Simulation summary

P-type carriers in RbYTe2 (P63/mmc) was studied in r2SCAN + SOC, where its Seebeck coefficient (1e+18 cm⁻³ doping, 600 K) equals 536 uV/K, its Seebeck coefficient (1e+19 cm⁻³ doping, 600 K) equals 339 uV/K, its Seebeck coefficient (1e+20 cm⁻³ doping, 600 K) equals 150 uV/K and its Seebeck coefficient (1e+21 cm⁻³ doping, 600 K) equals 53 uV/K.
Within r2SCAN+U, BiMn3(BO3)4 (C2) (at 600 kelvin) is found to have a κL of 2.5 W/m-K, an isotopically pure lattice thermal conductivity of 2.5 W/m-K, a polycrystalline lattice thermal conductivity (100 nm grain size) of 2.3 W/m-K, a phononic thermal diffusivity of 0.73 mm²/s, an isochoric heat capacity Cv of 3.43 MJ/(m³ K) and a heat-capacity-weighted anharmonic phonon linewidth as a percentage of frequency of 3.8.